Computed values

r2SCAN + Boltzmann transport with a constant mean free path run on ScAu2In (space group Fm-3m), r2SCAN structure (remark: not checked against measurements) finished: transverse orbital magnetoresistance Δρ/ρ at Bλ = 100 T nm (averaged over three axes) = 1.4 %, transverse orbital magnetoresistance Δρ/ρ at Bλ = 1000 T nm (averaged over three axes) = 43 %, orbital contribution to the longitudinal magnetoresistance at Bλ = 100 T nm, averaged over x, y and z = 1.0 %, orbital contribution to the longitudinal magnetoresistance at Bλ = 1000 T nm, averaged over x, y and z = 14 %